Computed values

At the r2SCAN+rVV10 level, a surface N atom (bonded to 2 H and 2 Si; donating 2 H bonds to N; 1.4 Å below the adsorbate-free surface's top heavy atom) beside the adsorbed product of the step N-H* + TaCl5 → N-TaCl4* + HCl on β-Si3N4 (0001) facet functionalized with NH2 at 6.0/nm² and NH at 6.0/nm² (areal coverage of 0.67 per square nanometer) (remark: the product may have lower forms) shows a N-H bond length (min) of 1.04 Å, a longest N–H bond length of 1.05 Å, a N-Si bond length (min) of 1.81 Å, a longest N–Si bond length of 1.83 Å and a r(H···N) of the shortest donated H-bond of 1.85 Å. According to DFT (LDA), a (101) superlattice of rutile TiO2 and HfO2 (3 and 1 cation planes in turn, stress-free, space group P21/c, the ideal rutile cell's axes) (remark: the same calculation in PBEsol on the r2SCAN+rVV10 structure missed its lab check; the rutile cell can't hold a distortion that may lower it) has an optical relative permittivity parallel to a of 6.58, a high-frequency dielectric constant along b of 6.67 and a c-axis electronic dielectric constant of 7.63. According to HSE06 on r2SCAN geometries, an O atom (bonded to 4 In; 3.15 Å from the defect) at an O vacancy (charge 0; the missing O was bonded to 4 In; nearest metals In at 1.4 Å, In at 2.1 Å, In at 2.2 Å, In at 2.5 Å and In at 3.8 Å) in amorphous 10:1:1 indium-gallium-zinc oxide (remark: such values missed their lab check; a learned potential made the glass; it may ionize in a larger cell) has a ¹⁷O C_Q of -1.94 MHz. At the HSE06 on r2SCAN+rVV10 geometries level, Al- and W-codoped o-HfO2 (Pca2₁), Al at 12.5% and W at 6.25% of the cation sublattice (zero stress, one Hf26Al4W2O64 SQS supercell, best unconstrained minimum-energy path found for switching 32 f.u.) shows a calculated VBM–CBM gap (at the transition state) of 3.68 eV. According to HSE06 on r2SCAN geometries, Sb interstitial in a-SiBCN with 8% H (EF = Eg/2 above the VBM) (remark: not checked against measurements; the glass is a bond-switching model; the guest binds to a flaw of the glass in some cells; an electronic state is unsure) has a minimum-energy charge state q of 0.00 e. According to HSE06 ΔSCF, an O atom (bonded to 3 Zr at 2.01 to 2.17 Å; 2.4 Å from the defect's centre; 1.5 Å into the amorphous ZrO2 from the interface) at an O vacancy (charge -1; spin moment 1 μB; 0.1 Å into the amorphous Al2O3 from the interface) in a stack of amorphous ZrO2 on amorphous Al2O3 (remark: atoms' shifts narrowly missed their lab check; one small model of the interface; the mean of any spin-split line) has an O 1s BE shift vs. the same atom without the defect of -0.06 eV. At the rev-vdW-DF2 level, an ordered monolayer of the carboxylic acid C12H25NO2 (R-COOH → RCOO* + ½ H2, R = 11-aminoundecyl) on bare Pt(111) (5 molecules per nm², 1 per cell) (remark: this kind of calculation missed its lab check) shows a film thickness from the topmost atom of the uncoated substrate to the topmost atom of the monolayer, ignoring hydrogen of 15.7 Å. According to harmonic transition-state theory on optB88-vdW//rev-vdW-DF2, NbBr5(ads) → NbBr4(ads) + Br(ads) on NbSi2(10-12) (Si termination, Si precoverage 13.7 nm⁻²) (supercell area of 1.53 nm²) (remark: the same calculation in rev-vdW-DF2 missed its lab check on clean surfaces' barriers; the layer has a lower arrangement that the search missed; the barrier may be too high, as the path starts above the reactants' lowest state; the surface itself rearranges; may be too fast, as any rise to the separated fragments isn't counted) has a common logarithm of the reaction probability per molecule striking the surface from the gas at 300 °C of 0.0. According to DFT (LDA), Zn/Nb-substituted SrHfO3 in the perovskite structure (1 Hf-site Zn and 2 Hf-site Nb per 8 f.u.) (most stable configuration found, cell and ions fully relaxed, P-1 symmetry) (remark: not checked against measurements) has a calculated VBM–CBM gap of 2.25 eV. According to TASK, near-interface Ga_Hf in an a-HfO2/a-InGa3Zn2O8 stack (1.9 Å from interface 1 in a-HfO2, coordinated by 6 O) (remark: one site in one model; shallow levels aren't counted) has a stable charge state at the a-InGa3Zn2O8 VBM of 1 e and a defect charge state with the Fermi level at the conduction band edge of amorphous InGa3Zn2O8 of -1 e. At the r2SCAN on PBEsol geometries level, gold replacing tantalum at the pure edge (1/2)⟨111⟩ dislocation in cubic elemental tantalum (Im-3m, no. 229) (Burgers vector b = 1/2⟨111⟩, ξ = ⟨112⟩, glide on (110), linear defect density of 1 per 8.0 Å) (remark: this method missed its lab check) shows a dislocation binding energy Eb (Eb > 0 means attraction) of 0.15 eV. According to HSE06 on r2SCAN geometries, an O atom (bonded to 4 Zn at 1.96 to 2.05 Å) in amorphous oxide of In and Zn in the atomic ratio 1:3 (defect-free quenched configuration #5) (remark: such values missed their lab check; a learned potential made the glass) has a ¹⁷O C_Q of -1.58 MHz. According to r2SCAN+rVV10, the etch step (*Si)SiCl3 + H2O(g) → *SiH + SiCl3(OH)(g) (H2O breaking the last Si-Si back bond; once the site has reacted with 2 Cl2) on Si(100)-(2×1), with one Cl on each dimer atom (1.18 nm² cell) (remark: includes the strain of a crowded layer; may include the relief of strain in an etched pit) has a shift in the out-of-plane dipole per cell relative to the pre-step surface (positive toward vacuum, after reaction and loss of any volatile product) of 0.06 e Å. According to DFT (r2SCAN), an In atom (with a share of the trapped electrons; neighbours O at 2.14, 2.20, 2.20, 2.28 and 2.30 Å; nearest metal In at 3.14 Å; 2.22 Å from the defect) at an O vacancy (charge 0; the missing O was bonded to 4 In; nearest metals In at 2.0 Å, In at 2.2 Å, In at 2.5 Å, In at 2.5 Å and In at 3.4 Å) in amorphous form of In2O3 (remark: a learned potential made the glass; it may ionize in a larger cell) has a change in s-orbital occupation in the atomic sphere relative to the same atom in the defect-free structure of 0.07. According to PBEsol (partly with r2SCAN force constants) + T-matrix and Boltzmann transport, the point defect La_In in rhombohedral IGZO (R3m, no. 160) (ordered cell, neutral defect density 1e20 cm⁻³) (remark: the same calculation in r2SCAN missed its lab check; the real, disordered material conducts heat much less well) has a phonon thermal conductivity parallel to the c-axis at T = 300 K of 15.0 W m-1 K-1. According to rev-vdW-DF2, the band of the antisymmetric C-H stretch of CH3 bonded to Al (4 modes per cell) at the reacting site after the step O-SiMe3* + AlMe3 → O-AlMe2* + SiMe4 (earlier: SiMe3(NMe2) binds at O-H and loses NMe2 as HNMe2) on α-cristobalite SiO2(101) with 4.9 single silanols per nm² (1.6 nm² cell) (remark: not checked against measurements; the product may have lower forms) has an IR intensity per cell with the field normal to the surface of 24 km/mol.